Simulation summary

monoclinic hafnium dioxide (space group P2$_1$/c), silicon-for-hafnium substitution, charge +1, spin 1/2, about C1 symmetry, nucleus: Hf with 7 O at 2.05 to 2.23 Å, 2.19 Å from the atom with the most spin by DD-PBE0 on HSE06 geometries (remark: the isotropic part lacks core polarization) => isotropic ¹⁷⁷Hf hyperfine coupling a -8.52 MHz, axial ¹⁷⁷Hf hyperfine coupling b (A∥ = a + 2b) 0.28 MHz
monoclinic ordered Hf$_{0.5}$Zr$_{0.5}$O$_2$ (space group Pc), iron-for-hafnium substitution, polar orthorhombic phase, Hf and Zr in alternate (001) planes, charge -1, spin 5/2, about C1 symmetry, nucleus: Hf with 7 O at 2.03 to 2.30 Å, 3.71 Å from the atom with the most spin by HSE (remark: hardly checked against measurements for such a metal; the isotropic part lacks core polarization) => isotropic ¹⁷⁷Hf hyperfine coupling a 1.43 MHz, axial ¹⁷⁷Hf hyperfine coupling b (A∥ = a + 2b) 0.21 MHz
zircon-type hafnium(IV) silicate, oxygen–silicon divacancy (V$_{\mathrm{O}}$–V$_{\mathrm{Si}}$), charge -3, spin 1/2, about Cs symmetry, nucleus: Hf with 7 O at 1.98 to 2.37 Å, 3.64 Å from the atom with the most spin by DD-PBE0 on HSE06 geometries (remark: hardly checked against measurements for such a metal; the orbital term is left out, and may be large; the isotropic part lacks core polarization) => isotropic ¹⁷⁷Hf hyperfine coupling a 95.3 MHz, axial ¹⁷⁷Hf hyperfine coupling b (A∥ = a + 2b) 7.41 MHz